## Y₂RuFeSi₂ (space group P4̄m2, No. 115), lead-on-silicon substitution (Pb_Si), site fraction 1/8
r2SCAN+SOC results
density of states within about 0.4 eV of the Fermi energy: 0.699 states/eV per atom

## MgLa₂Ge₂ (space group P4/mbm, No. 127), neutral missing germanium atom (v_Ge), calculated in a cell of 30 atoms
PBEsol results
density of states within about 0.4 eV of the Fermi energy: 0.491 states/eV per atom

## Pd2NiSn4 (space group R-3m)
rev-vdW-DF2 results
density of states within about 0.4 eV of the Fermi energy: 0.391 states/eV per atom

## CdSe (space group Fm-3m), Hg substituting for Cd, 1 in 16
PBEsol results
remark: doubtful
density of states within about 0.4 eV of the Fermi energy: 0.290 states/eV per atom

## Fr2AlSb2 (space group C2/c)
r2SCAN+D3(BJ)-ATM results
density of states within about 0.4 eV of the Fermi energy: 0.784 states/eV per atom

## copper(II) aluminate (space group I4₁/amd, No. 141)
r²SCAN results
density of states within about 0.4 eV of the Fermi energy: 0.425 states/eV per atom
electron spin polarization in an energy window around E_F: -96.70 %
maximum atom-resolved spin moment: 0.668 μ_B

## Mg₃Zn₈Ga (space group Cm, No. 8), neutral missing zinc atom (v_Zn) (site 5 of 6), calculated in a cell of 36 atoms
r²SCAN results
density of states within about 0.4 eV of the Fermi energy: 0.269 states/eV per atom

## A15 Mo₃Sn (space group Pm3̄n, No. 223), titanium-on-tin substitution (Ti_Sn), site fraction 1/8
r²SCAN results
density of states within about 0.4 eV of the Fermi energy: 0.563 states/eV per atom

## Zr₃SSe₃Te₂ (space group P3m1, No. 156), scandium-on-zirconium substitution (Sc_Zr) (site 3 of 3), site fraction 1/12
rev-vdW-DF2 results
density of states within about 0.4 eV of the Fermi energy: 0.223 states/eV per atom

## VW4Si10 (space group Fmmm), neutral Si vacancy (next to 5 Si, 1 V and 4 W), 45-atom cell
PBEsol results
density of states within about 0.4 eV of the Fermi energy: 0.335 states/eV per atom

## TiIrCo4 (space group F-43m)
revTPSS results
remark: doubtful
density of states within about 0.4 eV of the Fermi energy: 1.186 states/eV per atom
electron spin polarization in an energy window around E_F: -56.32 %
maximum atom-resolved spin moment: 1.575 μ_B

## SrMgTiPt₂ (space group I4̄m2, No. 119)
optB88-vdW results
density of states within about 0.4 eV of the Fermi energy: 0.908 states/eV per atom

## La₅GaSe₄ (space group I4/m, No. 87), bromine-on-selenium substitution (Br_Se), site fraction 1/12
rev-vdW-DF2 results
density of states within about 0.4 eV of the Fermi energy: 0.462 states/eV per atom

## CuBi, Sb substituting for Bi (11-fold site) in a sheet, 1 in 16
PBEsol results
remark: doubtful
density of states within about 0.4 eV of the Fermi energy: 0.341 states/eV per atom

## TaW₃Se₈ (space group Imm2, No. 44)
optB88-vdW results
density of states within about 0.4 eV of the Fermi energy: 0.294 states/eV per atom

## W₃CrCN₃ (space group P3m1, No. 156), neutral interstitial hydrogen (Hᵢ), calculated in a cell of 32 atoms
vdW-DF3-opt1 results
density of states within about 0.4 eV of the Fermi energy: 0.536 states/eV per atom

## Ti₈MoSi₃C₃ (space group Cmcm, No. 63), distant pair
HSE06 results
density of states within about 0.4 eV of the Fermi energy: 0.409 states/eV per atom

## Zr3C2Si (space group P63/mmc), Ga substituting for Si, 1 in 8
r²SCAN results
density of states within about 0.4 eV of the Fermi energy: 0.267 states/eV per atom

## iron distannide (space group I4/mcm, No. 140), niobium-on-iron substitution (Nb_Fe), dopant: Nb, 25%
PBEsol results
remark: not the ground state
density of states within about 0.4 eV of the Fermi energy: 0.670 states/eV per atom
electron spin polarization in an energy window around E_F: -23.37 %
net magnetic moment of the simulation cell (spin only): 3.836 μ_B
maximum atom-resolved spin moment: 1.955 μ_B

## SrLa3Zn2 (space group P4/mmm), Al substituting for Zn, 1 in 8
HSE06 results
density of states within about 0.4 eV of the Fermi energy: 0.861 states/eV per atom

## V₅Co₈ (space group R3̄m, No. 166)
BEEF-vdW results
density of states within about 0.4 eV of the Fermi energy: 1.174 states/eV per atom
electron spin polarization in an energy window around E_F: -19.27 %
maximum atom-resolved spin moment: 1.090 μ_B

## CaLa₂Zn₃ (space group P4/mmm, No. 123), cadmium-on-zinc substitution (Cd_Zn) (next to 4 Ca and 4 La), site fraction 1/12
TASK results
density of states within about 0.4 eV of the Fermi energy: 0.654 states/eV per atom

## ordered PtSSe₀.₅Te₀.₅ (space group P3m1, No. 156), neutral interstitial hydrogen (Hᵢ), calculated in a cell of 36 atoms
r²SCAN results
density of states within about 0.4 eV of the Fermi energy: 0.222 states/eV per atom

## Cs₂TaBr₃ClI₂ (space group Fmm2, No. 42)
PBEsol results
remark: doubtful: a missing or small moment may come from starting with too little spin, or none
density of states within about 0.4 eV of the Fermi energy: 0.745 states/eV per atom

## Zr₆AlTe₂ (space group P31m, No. 157), neutral native aluminum interstitial (Alᵢ), calculated in a cell of 27 atoms
r²SCAN results
density of states within about 0.4 eV of the Fermi energy: 0.635 states/eV per atom

## Ge₅Si₂C (space group Cmm2, No. 35), neutral interstitial copper (Cuᵢ), calculated in a cell of 32 atoms
r²SCAN results
density of states within about 0.4 eV of the Fermi energy: 0.158 states/eV per atom

## SrYSb (space group I4/mmm, No. 139), phosphorus-on-antimony substitution (P_Sb), dopant: P, 25%
LDA results
density of states within about 0.4 eV of the Fermi energy: 1.030 states/eV per atom

## HfTi₂Sb (space group P2₁/m, No. 11)
r²SCAN results
density of states within about 0.4 eV of the Fermi energy: 0.749 states/eV per atom

## YNiSi (space group I41md), neutral Ni vacancy, 30-atom cell
HSE06 results
density of states within about 0.4 eV of the Fermi energy: 0.503 states/eV per atom

## Nb₃Ir (space group Pm3̄n, No. 223), nickel-on-iridium substitution (Ni_Ir), site fraction 1/8
PBEsol results
density of states within about 0.4 eV of the Fermi energy: 0.812 states/eV per atom

## Co₃GaGe₂ (space group P6/mmm, No. 191)
HSEsol results
density of states within about 0.4 eV of the Fermi energy: 0.254 states/eV per atom
electron spin polarization in an energy window around E_F: -20.43 %
maximum atom-resolved spin moment: 1.251 μ_B

## LaAu₃In₄ (space group P4/mmm, No. 123), platinum-on-gold substitution (Pt_Au) (5-fold site), site fraction 1/12
HSE06 results
density of states within about 0.4 eV of the Fermi energy: 0.366 states/eV per atom